| formula | space group | system | theory | calculated band gap [eV] |
|---|---|---|---|---|
| tetragonal Ta₄N₃ | I4/mmm, no. 139 | - | WC | 0.00 |
| CaMgPd2Ga2 | P-3m1 | - | hybrid DFT (HSE06) | 0.00 |
| Sc3VO4Br4 | Fmm2 | at 6 GPa | DD-RSH-CAM | 4.80 |
| GaAl4P5 | I-4 | +1% biaxial strain in the (110) plane | hybrid DFT (HSE06) | 2.18 |
| orthorhombic RbCN | Pmmn, no. 59 | in the KCN lattice | DFT-LDA | 4.68 |
| hexagonal ScCo₃B₂ | P6/mmm, no. 191 | +3% [112̄0] uniaxial strain, lateral dimensions fixed | DFT-LDA | 0.00 |
| Rb2Au2SeS3 | Amm2 | - | hybrid DFT (HSE06) | 2.02 |
| rhombohedral Ga₇PAs₆ | R3m, no. 160 | - | hybrid DFT (HSE06) | 1.51 |